First-principles data

With RPBE on r²SCAN geometries, we obtain for Si diffusion via vacancies in tantalum diboride (P6/mmm) (on the Ta sublattice, in a pair with one Ta vacancy) (remark: the same calculation in r2SCAN missed its lab check; an upper bound) a diffusion activation energy at constant vacancy concentration of 3.70 eV. Calculations on Cd diffusion via vacancies in titanium nitride (Fm-3m) (on the N sublattice, in a pair with one N vacancy) with optB86b-vdW on r²SCAN geometries (remark: the same calculation in r2SCAN missed its lab check) yield a diffusion activation energy at constant vacancy concentration of 3.22 eV. Calculations on Li diffusion via vacancies in OsAl (Pm-3m) (on the Al sublattice, in a pair with one Al vacancy) with PBEsol on r²SCAN geometries (remark: the same calculation in r2SCAN missed its lab check; a lower, disordered structure isn't counted; a lower path may be missing) yield a diffusion activation energy at constant vacancy concentration of 2.99 eV. Calculations on Ge diffusion via vacancies in molybdenum monocarbide (P-6m2) (on the C sublattice, in a pair with one C vacancy) with RPBE on r²SCAN geometries (remark: the same calculation in r2SCAN missed its lab check) yield a diffusion activation energy at constant vacancy concentration of 2.37 eV. Calculations on Ag diffusion via vacancies in rhodium silicide (Pnma) (Si sublattice, paired with V_Si, lattice parameters b < a < c) with PBEsol on r²SCAN geometries (remark: the same calculation in r2SCAN missed its lab check) yield a diffusion activation energy at constant vacancy concentration of 0.43 eV. Calculations on Zn diffusion via vacancies in TiTaN<sub>2</sub> (I4<sub>1</sub>/amd) (ordered compound, not a random alloy, X_N–V_N pair (X = migrating atom)) with optB86b-vdW on r²SCAN geometries (remark: the same calculation in r2SCAN missed its lab check) yield a diffusion activation energy at constant vacancy concentration of 2.09 eV. Calculations on Ge diffusion via vacancies in iridium monosilicide (Pnma) (Si sublattice, paired with V_Si, lattice parameters b < a < c) with RPBE on r²SCAN geometries (remark: the same calculation in r2SCAN missed its lab check) yield a diffusion activation energy at constant vacancy concentration of 1.13 eV. Calculations on Cr diffusion via vacancies in titanium silicon carbide (P6<sub>3</sub>/mmc) (on the Si sublattice, in a pair with one Si vacancy) with RPBE on r²SCAN geometries (remark: the same calculation in r2SCAN missed its lab check) yield a diffusion activation energy at constant vacancy concentration of 0.76 eV. Calculations on Bi diffusion via vacancies in zirconium nitride (Fm-3m) (on the N sublattice, in a pair with one N vacancy) with optB86b-vdW on r²SCAN geometries (remark: the same calculation in r2SCAN missed its lab check) yield a diffusion activation energy at constant vacancy concentration of 2.87 eV. Calculations on Cu migration by the vacancy mechanism in IrAl (Pm-3m) (on Al's site, paired with a vacancy of Al) with PBEsol on r²SCAN geometries (remark: the same calculation in r2SCAN missed its lab check; may not be converged with the cell's size; an upper bound) yield a diffusion activation energy at constant vacancy concentration of 2.66 eV. Calculations on Sn migration by the vacancy mechanism in MoP (P-6m2) (on P's site, paired with a vacancy of P) with RPBE on r²SCAN geometries (remark: the same calculation in r2SCAN missed its lab check) yield a diffusion activation energy at constant vacancy concentration of 1.98 eV. With PBEsol on r²SCAN geometries, we obtain for Be diffusion via vacancies in niobium nitride (P-6m2) (on the N sublattice, in a pair with one N vacancy) (remark: the same calculation in r2SCAN missed its lab check) a diffusion activation energy at constant vacancy concentration of 2.61 eV. With DFT-r2SCAN, we obtain for Cr diffusion via vacancies in niobium diboride (P6/mmm) (on the Nb sublattice, in a pair with one Nb vacancy) (remark: this method missed its lab check; the ideal crystal is unstable in this method) a diffusion activation energy at constant vacancy concentration of 5.42 eV. Calculations on Pd migration by the vacancy mechanism in Ni2Al3 (P-3m1) (on Al's site, paired with a vacancy of Al) with PBEsol on r²SCAN geometries (remark: the same calculation in r2SCAN missed its lab check) yield a diffusion activation energy at constant vacancy concentration of 0.89 eV. With PBEsol on r²SCAN geometries, we obtain for Si diffusion via vacancies in Nb<sub>4</sub>N<sub>3</sub> (I4/mmm) (on the Nb sublattice, in a pair with one Nb vacancy) (remark: the same calculation in r2SCAN missed its lab check) a diffusion activation energy at constant vacancy concentration of 3.38 eV. Calculations on vanadium diffusion via vacancies in trimolybdenum silicide (Pm-3n) (on the Mo sublattice, in a pair with one Mo vacancy) with DFT-r2SCAN (remark: this method missed its lab check) yield a diffusion activation energy at constant vacancy concentration of 3.07 eV. Calculations on Au diffusion via vacancies in Ru<sub>2</sub>Al<sub>3</sub> (I4/mmm) (starting from an Au_Al–V_Al pair, whose minimum-energy arrangement puts Au on the Ru sublattice) with PBEsol on r²SCAN geometries (remark: the same calculation in r2SCAN missed its lab check; an upper bound) yield a diffusion activation energy at constant vacancy concentration of 0.78 eV. Calculations on Pt migration by the vacancy mechanism in VN (P-6m2) (on N's site, paired with a vacancy of N) with PBEsol on r²SCAN geometries (remark: the same calculation in r2SCAN missed its lab check; may not be converged with the cell's size; an upper bound) yield a diffusion activation energy at constant vacancy concentration of 2.43 eV.